Calculated properties

We ran PBEsol+DMFT on GaRh2Zn [Fm-3m, No. 225] and found that its largest local d moment surviving at long times in the paramagnet is 0.044 μ_B, its largest instantaneous d-shell moment m_inst is 1.128 μ_B and its quasiparticle mass enhancement 1/Z is 1.118.
We ran PBEsol+DMFT on Sr2RuGa [R3m] (-1.5% biaxial strain in the (0001) plane) and found that its largest local d moment surviving at long times in the paramagnet is 0.110 μ_B, its largest instantaneous d-shell moment m_inst is 1.373 μ_B and its quasiparticle mass enhancement 1/Z is 1.085.